W6PtAg [Pm-3] by DFT (PBEsol) → formation energy 0.3 eV per atom
NbV₂TiO₈ [#65] by DFT (LDA) (remark: doubtful: it includes the strain energy of another functional's geometry) → formation energy -3.0 eV per atom
HfWTa2Si4 [Pm] by PET-OMat-S (machine-learned potential) → formation energy -0.4 eV per atom
Nb₅Hf₃N₈ [#25] by DFT (LDA) (remark: doubtful: it includes the strain energy of another functional's geometry) → formation energy -1.8 eV per atom
GeSiCSn [#156] by LAK (remark: doubtful: it includes the strain energy of another functional's geometry) → formation energy 0.4 eV per atom
PbSiGe₂ [#156] by DFT (r2SCAN) (remark: doubtful: it includes the strain energy of another functional's geometry) → formation energy 0.2 eV per atom
Co₃IrGeSi₃ [#146] by DFT (r2SCAN) (remark: doubtful: it includes the strain energy of another functional's geometry) → formation energy -0.4 eV per atom
Al₂CuAg [#25] by MACE-MPA-0 (machine-learned potential) → formation energy -0.1 eV per atom
VZr₃N [#63] by DFT (PBE) → formation energy -0.6 eV per atom
willemite-II Si₃N₄ by DFT (PBEsol) → formation energy -1.1 eV per atom; vs experiment: Si3N4 (β, P63): formation enthalpy = -827.8 kJ/mol
ZrHfS₄, two-dimensional (2D) nanosheet by SCAN (remark: doubtful: it includes the strain energy of another functional's geometry) → formation energy -1.8 eV per atom
AlGaIn₂S₆ [#187] by DFT (PBEsol) → formation energy -0.6 eV per atom
AuLa₄LiO₈ [#65] by SevenNet-0+D3(BJ) (machine-learned potential) → formation energy -2.7 eV per atom
Au₃RbAsI [#156] by PET-OMat-S (machine-learned potential) → formation energy -0.3 eV per atom
Hf₂CaBaO₆ [#123] by SevenNet-l3i5 (machine-learned potential) → formation energy -3.3 eV per atom
GaIn₂P₃ [#44] by DFT (r2SCAN) (remark: doubtful: it includes the strain energy of another functional's geometry) → formation energy -0.4 eV per atom
Zn₄Hg₂Se₃Te₃ [#156] by r2SCAN+D3(BJ) → formation energy -0.5 eV per atom
HfSi₅N₈ [#82] by DFT (PBE) (remark: doubtful: it includes the strain energy of another functional's geometry) → formation energy -1.0 eV per atom
BeMgSe₂ [#166] by DFT (PBEsol) → formation energy -0.8 eV per atom
MoWSe₂Te₂ [#187] by DFT (r2SCAN) (remark: doubtful: it includes the strain energy of another functional's geometry) → formation energy -0.4 eV per atom
fluorite-type Sn₂Pt by DFT (PBEsol) → formation energy -0.5 eV per atom
PbHfMgSrO₆ [#25] by SevenNet-0+D3(BJ) (machine-learned potential) → formation energy -2.4 eV per atom
Cu₃NaO₂ [#166] by WC → formation energy -0.6 eV per atom
wurtzite SiGe by SCAN → formation energy 0.0 eV per atom
NiPtTe₂ [#160] by DFT (LDA) → formation energy -0.1 eV per atom
MoWC [#156] by PET-OMat-S (machine-learned potential) → formation energy -0.1 eV per atom
W2Mo2Se7Te [Pm] by r2SCAN+D3(BJ) → formation energy -0.6 eV per atom
Ge₃Sn [#115] by DFT (PBEsol) → formation energy 0.0 eV per atom
Ti₃C₂Ge MAX phase by PET-OMat-S (machine-learned potential) → formation energy -0.9 eV per atom
Zn₃CdSe₄ [#156] by MACE-MPA-0 (machine-learned potential) → formation energy -0.7 eV per atom
ZnTiO3 [C2/m] by DFT (PBEsol) → formation energy -2.4 eV per atom; vs experiment: ZnTiO3 (R-3): formation enthalpy = -309.1 kcal/mol (298 K)
Ta2Cr3CN4 [Amm2] by DFT (PBEsol) → formation energy -0.7 eV per atom